Simulation summary

crystal, symmetry, case, method, isotropic part of the surface stress tensor (positive for tension) [N/m]
FeSc3Si3, C2/m, "(100) surface plane, terminated by half a layer of Sc, with half a layer of Si, half a layer of Si, half a layer of ScFe, half a layer of ScFe, half a layer of Si, Si, Sc, half a layer of Si, half a layer of Sc and Sc beneath", r2SCAN meta-GGA, 0.5
Au3Hf, Pmmn, "(010) surface plane, terminated by half a layer of Au, with HfAu beneath", r2SCAN meta-GGA, 0.8
PdSiTi, Pnma, "(001) surface plane, Pd-terminated, with Si beneath", r2SCAN meta-GGA, 2.2
hexagonal La2O3, -, "(0001) surface plane, O-terminated, with La beneath", r2SCAN meta-GGA, 3.1